Computed values

Within HISS, an ordinary Ge–Ge bond with 2 extra H atoms near the GeO2/Ge(001) interface, with the GeO2 nitrided (at a depth of 1.1 Å in the Ge from interface 2) (remark: one site in one model; a metastable level in HSE06; the passivant doesn't stay bonded at the defect; its depth differs with its charge; the same calculation in HSE06 missed its lab check) is found to have a +2/+1 trap level above the germanium valence band edge of 0.76 eV.
Within r2SCAN+rVV10//rev-vdW-DF2, AlI3 adsorbed on Al/Ni-terminated NiAl(110) precovered with 2.4 acac per nm² (1.64 nm² cell, acac: acetylacetonate) (remark: the same calculation in rev-vdW-DF2 missed its lab check on clean surfaces; it may split as it lands; the clean surface's cell may differ in width) is found to have an adsorption energy relative to that on the clean surface (positive = destabilized) of 0.49 eV.
An O atom (bonded to 2 In and 1 Zn at 2.07 to 2.15 Å) in amorphous In-Ga-Zn-O (In:Ga:Zn = 5:1:3) (defect-free, melt-quenched sample 5) was studied in LAK on r2SCAN geometries (remark: such values missed their lab check; a learned potential made the glass), where its ¹⁷O QCC (C_Q) equals 3.11 MHz.
Within PBEsol, the solute Co on the (111) surface of Pt (space group Fm-3m) (unreconstructed, with the B step (close-packed, with a triangular microfacet), on the vicinal (332) surface with terraces 12.8 Å wide, one Co per 8.3 Å of step, with Co attached to the step as an adatom) is found to have a height h above the ideal (unrelaxed) step edge of -0.29 Å, a lateral distance from the unrelaxed step edge (positive towards the lower terrace) of 2.08 Å and a closest Co-Pt contact of 2.40 Å.